{"compound": "Cu2CdGeTe2S2", "space_group": "Pmn21", "system": "temperature: 600, bands: hse06, doping: 19", "method": "Boltzmann transport with scattering in proportion to the density of states (r²SCAN's bands fitted to HSE06's, with spin-orbit coupling)", "Seebeck coefficient α at 600 K for 10¹⁹ cm⁻³ electron doping with relaxation time τ ∝ 1/DOS [μV/K]": -210, "S (p = 10¹⁹ cm⁻³, T = 600 K, 1/τ ∝ DOS) [μV/K]": 276}